| crystal | space group | functional | remark | formation energy from the elements [eV atom⁻¹] |
|---|---|---|---|---|
| InZn2Rh | I-4m2 | DFT-LDA | - | -0.26 |
| Sc6O | P-31m | TPSS | - | -0.87 |
| TiTeS2 | Pmn21 | DFT-LDA | doubtful: it includes the strain energy of another functional's geometry | -0.98 |
| Tl5Br3I2 | C2/m | WC | doubtful: it includes the strain energy of another functional's geometry | -0.78 |
| TaLaN2O | Fmm2 | DFT (PBEsol) | - | -2.05 |
| BiAgOSe | P4/nmm | DFT-LDA | - | -0.64 |
| SnTiBa2Se6 | Fm-3m | DFT-LDA | - | -1.12 |
| Y2ZnCu2Se5 | Cm | r2SCAN+SOC | doubtful: it includes the strain energy of another functional's geometry | -1.12 |
| Cu2TeI5Br | P1 | vdW-DF2 | - | -0.46 |
| WS3 | P21/c | DFT (PBEsol) | - | -0.35 |
| In2PbICl5 | P1 | r2SCAN meta-GGA | - | -1.19 |
| In3GaS4 | R3m | MACE-MPA-0+D3(BJ) (machine-learned potential) | - | -0.62 |